DFT results

Task: estimate the r²SCAN+U result for Mo10MgAg6O33 in No. 1.
Answer: magnetic moment per atom 0.00 Bohr magnetons per atom

Q: What does r²SCAN give for GaVSi2 in No. 5 (remark: the magnetic order is undecided)?
A: The magnetic moment per atom is 0.04 Bohr magnetons per atom.

Q: What does r²SCAN+rVV10 give for Sn3Sb4 in No. 215?
A: The magnetic moment per atom is 0.00 Bohr magnetons per atom.

Task: estimate the r²SCAN+rVV10 result for AuCuNiSe in No. 63.
Answer: magnetic moment per atom 0.21 Bohr magnetons per atom

Task: estimate the r²SCAN+rVV10 result for Al3SbAs2 in No. 44.
Answer: magnetic moment per atom 0.00 Bohr magnetons per atom

Q: What does r²SCAN+rVV10 give for MoYSbO7 in No. 19?
A: The magnetic moment per atom is 0.00 Bohr magnetons per atom.

Task: estimate the r²SCAN result for Al4Fe3Ge in No. 129.
Answer: magnetic moment per atom 0.00 Bohr magnetons per atom

Q: What does r²SCAN+rVV10 give for Bi3Pd5Sc2 in No. 166?
A: The magnetic moment per atom is 0.00 Bohr magnetons per atom.

Q: What does r²SCAN+rVV10 give for NbGaTe3 in No. 5 (remark: the magnetic order is undecided)?
A: The magnetic moment per atom is 0.00 Bohr magnetons per atom.

Task: estimate the r²SCAN+rVV10 result for Te2S in No. 6.
Answer: magnetic moment per atom 0.00 Bohr magnetons per atom

Task: estimate the r²SCAN result for SnZnAu3Fe3Mo in No. 99 (remark: the magnetic order is undecided).
Answer: magnetic moment per atom 0.91 Bohr magnetons per atom

Task: estimate the r²SCAN result for chalcopyrite-type SnZnP2.
Answer: magnetic moment per atom 0.00 Bohr magnetons per atom

Task: estimate the r²SCAN+rVV10 result for NiTi2Te5 in C2/m (remark: the magnetic order is undecided).
Answer: magnetic moment per atom 0.02 Bohr magnetons per atom

Task: estimate the r²SCAN result for Ir2Ag2O5 in No. 10 (remark: the magnetic order is undecided).
Answer: magnetic moment per atom 0.01 Bohr magnetons per atom

Task: estimate the r²SCAN+rVV10 result for Hg4Pd in No. 229.
Answer: magnetic moment per atom 0.00 Bohr magnetons per atom

Q: What does r²SCAN+U give for Fe2LiRbO4 in No. 4?
A: The magnetic moment per atom is 0.00 Bohr magnetons per atom.

Q: What does r²SCAN+rVV10 give for YbSiBr6 in P-1 (remark: the magnetic order is undecided)?
A: The magnetic moment per atom is 0.05 Bohr magnetons per atom.

Task: estimate the r²SCAN+rVV10 result for CuBaLi3Te3 in No. 25.
Answer: magnetic moment per atom 0.00 Bohr magnetons per atom

Q: What does r²SCAN give for RuSi3 in No. 139?
A: The magnetic moment per atom is 0.00 Bohr magnetons per atom.

Task: estimate the r²SCAN result for Sr3La2Sb4 in P41212.
Answer: magnetic moment per atom 0.00 Bohr magnetons per atom

Task: estimate the r²SCAN+rVV10 result for Pd2S in No. 53.
Answer: magnetic moment per atom 0.00 Bohr magnetons per atom

Task: estimate the r²SCAN+rVV10 result for AlAg5S4 in No. 82.
Answer: magnetic moment per atom 0.00 Bohr magnetons per atom

Task: estimate the r²SCAN+rVV10 result for HBO2 in No. 45.
Answer: magnetic moment per atom 0.00 Bohr magnetons per atom

Task: estimate the r²SCAN result for V4Si in No. 167.
Answer: magnetic moment per atom 0.00 Bohr magnetons per atom